Computed values

Compound  Space group  Case  Functional  Remark  Calculated surface electronic gap [eV]
tetragonal BaTiO3  P4mm  (110) surface, ending in half a plane of O over BaTiO  r2SCAN  -  2.23
FePS  P21/c, No. 14  (1 0 0)-oriented surface, top layer S, then Fe  r2SCAN  -  0.00
BiTe2  C2/m, No. 12  (2 0 1)-oriented surface, top layer Te, then Te and 2 Te  r²SCAN+rVV10  -  0.00
ZrVO4  P2/c, No. 13  (1 1 -1)-oriented surface, top layer O, then 2 O  r²SCAN+U  -  1.26
CeTeCl  Pnma, No. 62  (1 0 1)-oriented surface, top layer Cl, then Ce  r²SCAN+rVV10  -  0.52
Sr3CoIrO6  R-3c  (11-20) surface, ending in 2 Sr over 2 O  r2SCAN  -  0.32
Ga2GeTe  I-42d, No. 122  (0 0 1)-oriented surface, top layer half a plane of Ga, then GeTe  r²SCAN+rVV10  -  0.64
Ho3CuSiS7  P63, No. 173  (10-10)-oriented surface, top layer S, then S and Ho  r2SCAN  4f levels left out  2.10